1. reaction Al(iPr-amd)Cl* → Al(iPr-amd)* + Cl* on Al/Cu-terminated θ-CuAl2(101), iPr-amd: N,N'-diisopropylacetamidinate: harmonic transition-state theory on rev-vdW-DF2 (remark: this method missed its lab check on barriers) base-10 logarithm of the forward reaction rate constant in s⁻¹ at 200 °C 10.6, base-10 logarithm of the forward reaction rate constant in s⁻¹ at 300 °C 11.2, base-10 logarithm of the forward reaction rate constant in s⁻¹ at 400 °C 11.6, log10 of the reverse rate constant in s⁻¹ at 300 °C, per site at unit coverages 12.6